At the r2SCAN meta-GGA level, InLu2H2 (I4/mmm) shows a formation energy per atom of -0.69 eV/atom. At the r2SCAN+rVV10 level, CsPb2ClF4 (P4mm) shows a formation energy per atom of -2.49 eV/atom. At the optB86b-vdW level, BaAg2S2 (P-3m1) shows a formation energy per atom of -0.94 eV/atom. According to r2SCAN meta-GGA, MoLa2O6 (I41/acd) has a formation energy per atom of -3.18 eV/atom.